Simulation summary

first transition state in the aqueous cleavage of the B-O bond of B(OH)2-OSi(OH)3 (a cluster model of borosilicate glass) by water, 2 further explicit waters, in pure water, associative path; at this point: B-O forms
functional: ωB97M-V/SMD//B3LYP-D4
bond order (Wiberg) of the B–O linkage to the departing fragment: 0.89
charge of the central B in Knizia's intrinsic atomic orbital scheme: 0.93 e
IAO atomic charge on the departing O atom: -0.88 e
Wiberg index for the partially formed B-O bond: 0.32